Computed values

Calculations on orthorhombic thallium plutonium sulfide (TlPu2S6) (Immm) with r²SCAN yield a magnetisation of 0.47 T and a spin polarisation at Fermi level of 100 %. With r²SCAN, we obtain for cubic cesium thallium palladium fluoride (Cs2TlPdF6) (Fm-3m) a magnetisation of 0.059 T and a spin polarisation at Fermi level of 100 %. With r²SCAN, we obtain for orthorhombic Co-Pd-Pt compound Co2PdPt (Cmmm) a magnetisation of 1.07 T and a spin polarisation at Fermi level of -56 %. With r²SCAN, we obtain for monoclinic cesium copper scandium fluoride (Cs2Cu3ScF12) (C2/m) a magnetisation of 0.083 T and a spin polarisation at Fermi level of -42 %. Calculations on trigonal cesium silver plutonium bromide (Cs3Ag2PuBr9) (P-3m1) with r2SCAN+U yield a magnetisation of 0.088 T and a spin polarisation at Fermi level of 80 %. With r²SCAN, we obtain for tetragonal Pd-Pt-Cu compound Pd9PtCu2 (P4/mmm) a magnetisation of 0.12 T and a spin polarisation at Fermi level of -22 %. Calculations on monoclinic niobium nickel germanide (Nb2NiGe) (P21/m) with r²SCAN yield a magnetisation of 0.084 T and a spin polarisation at Fermi level of -20 %. With r2SCAN+rVV10, we obtain for tetragonal Y-Zr-Bi compound YZrBi (P4/nmm) a magnetisation of 0.075 T and a spin polarisation at Fermi level of -27 %. With r2SCAN+rVV10, we obtain for rhombohedral cesium copper phosphide (Cs4CuP2) (R-3m) a magnetisation of 0.041 T and a spin polarisation at Fermi level of -100 %. With r2SCAN+U, we obtain for beta-NaTiP2O7 a magnetisation of 0.087 T. Calculations on rhombohedral rubidium lanthanum neptunium sulfide (Rb4LaNp3S8) (R-3m) with r2SCAN+rVV10 yield a magnetisation of 0.30 T. Calculations on trigonal Sc-Zr-Au-Zn compound ScZrAu2Zn2 (P-3m1) with r²SCAN yield a magnetisation of 0.093 T and a spin polarisation at Fermi level of 27 %. With r²SCAN, we obtain for Fe2CoSn (F-43m) a magnetisation of 1.39 T and a spin polarisation at Fermi level of -62 %. Calculations on orthorhombic EuAtBr (Pnma) with r2SCAN+rVV10 yield a magnetisation of 0.81 T. Calculations on Ni12GaGe3 (P4/mmm) with r²SCAN yield a magnetisation of 0.11 T and a spin polarisation at Fermi level of -72 %. Calculations on tetragonal Ba-Ca-Mg compound BaCaMg (P4/nmm) with r²SCAN yield a magnetisation of 0.054 T and a spin polarisation at Fermi level of 1 %. With r²SCAN, we obtain for monoclinic Ba-Pt-Sn compound Ba4PtSn (C2/c) a magnetisation of 0.018 T and a spin polarisation at Fermi level of -23 %. With r²SCAN, we obtain for VCr2Ge (Ama2) a magnetisation of 0.073 T and a spin polarisation at Fermi level of -11 %. With r2SCAN+U, we obtain for rhombohedral sodium thallium plutonium bromide (Na2TlPuBr6) (R3) a magnetisation of 0.17 T. With r2SCAN+U, we obtain for cubic cesium potassium uranium bromide (Cs2KUBr6) (Fm-3m) a magnetisation of 0.081 T. Calculations on La4Mg (I4/mmm) with r²SCAN yield a magnetisation of 0.043 T and a spin polarisation at Fermi level of 13 %. Calculations on rhombohedral Nb-Fe-Ni compound Nb3Fe8Ni (R3m) with r²SCAN yield a magnetisation of 1.22 T and a spin polarisation at Fermi level of -4 %. With r²SCAN, we obtain for monoclinic EuSbF8 (P21/m) a magnetisation of 0.49 T. Calculations on NaCe4S5 (I4/m) with r²SCAN yield a magnetisation of 0.11 T and a spin polarisation at Fermi level of 16 %. With r²SCAN, we obtain for tetragonal La-Pd-In compound La5Pd2In (I4/mcm) a magnetisation of 0.025 T and a spin polarisation at Fermi level of -3 %. With r²SCAN, we obtain for tetragonal Co-Pt compound CoPt5 (P4/mmm) a magnetisation of 0.50 T and a spin polarisation at Fermi level of -33 %. With r²SCAN, we obtain for orthorhombic nickel palladium vanadium selenide (NiPdVSe4) (Imma) a magnetisation of 0.14 T and a spin polarisation at Fermi level of 30 %. Calculations on cubic barium zinc technetium oxide (Ba2ZnTcO6) (Fm-3m) with r²SCAN yield a magnetisation of 0.088 T and a spin polarisation at Fermi level of 100 %. Calculations on Sc5CuIn4 (P4/mmm) with r²SCAN yield a magnetisation of 0.027 T and a spin polarisation at Fermi level of 4 %. With r²SCAN, we obtain for hexagonal uranium vanadium antimonide (U3VSb5) (P63/mcm) a magnetisation of 0.51 T and a spin polarisation at Fermi level of 65 %. Calculations on Heusler Au2MnAl with r²SCAN yield a magnetisation of 0.75 T and a spin polarisation at Fermi level of -31 %. Experimentally, Au2MnAl (Fm-3m) has a saturation magnetisation of 0.406 T (low temperature, T to 0 K). Calculations on tetragonal strontium europium chloride (SrEuCl4) (P4/mmm) with r2SCAN+rVV10 yield a magnetisation of 0.49 T.